First-principles data

monoclinic gallium oxide, Ni at the Ga position, Ga_oct site, defect charge +1; r2SCAN; Ni displacement from the ideal lattice site 0.09 Å